First-principles data

Within WC, AuBaSbTe₃ in P2₁/m, no. 11 is found to have a theoretical gap between filled and empty levels of 0.177 eV.
L21 Co₂FeGa was studied in DFT (r2SCAN), where its net magnetic moment equals 1.28 μB/atom. As measured, it has a saturation moment per atom of 1.29 μB (at 4.2 or 5 K).
Within DFT (r2SCAN), a (001)-oriented surface of La₂Ni₃Si₂ in C2/m, no. 12 (d_slab = 11.9 Å) is found to have a density of states within about 0.2 eV of the Fermi level of 0.662 states/eV per atom.
Within hybrid DFT (HSE06), the (11-20) surface of KMgSbCl6 in P312 (6.7 Å film) is found to have a theoretical smallest direct gap of 4.844 eV.
A (001)-oriented surface of cementite-type CCr₃ (d_slab = 4.5 Å) was studied in r2SCAN+rVV10, where its surface energy equals 3.32 J/m2.
The Hf_V defect in NbO₄V in Pmma, no. 51 (1-in-4 replacement) was studied in optB88-vdW (remark: doubtful: it includes the strain energy of another functional's geometry), where its substitution energy equals -2.36 eV.
Within DFT (r2SCAN), the Bi_Sb defect (site 2 of 2) in ordered Cs₀.₅Na₀.₅MgSb in P4mm, no. 99 (1-in-8 replacement) is found to have a lattice constant a of 4.756 Å, a lattice constant c of 9.254 Å, a mean distance from the doped site to its 4 nearest neighbours of 2.926 Å and a change in volume per atom of 0.540 %.
The Sn_Si defect (6-fold site) in Ge₂HfN₈Si₃ in C2/m, no. 12 (1-in-6 replacement) was studied in hybrid DFT (HSE06) (remark: doubtful: it includes the strain energy of another functional's geometry), where its substitution energy equals 3.26 eV.
Within DFT (PBEsol), the neutral Zr_Mg defect (site 1 of 5) in CaMg₁₄Zr in P4/mmm, no. 123 (32-atom supercell, elemental reference states) is found to have a formation energy of 0.14 eV.
Within DFT (PBEsol), Al₄PtSi in R3̄m, no. 166 is found to have a volume of 17.4 Å³/atom.
Cu2ZnAl2 in Pmmn was studied in hybrid DFT (HSE06), where its density of states within about 0.2 eV of the Fermi level equals 0.194 states/eV per atom.
A neutral Si-on-C antisite in Ti4SiC2Sb in P-6m2 (32-atom cell) was studied in DFT (r2SCAN), where its density of states within about 0.4 eV of the Fermi level equals 0.486 states/eV per atom.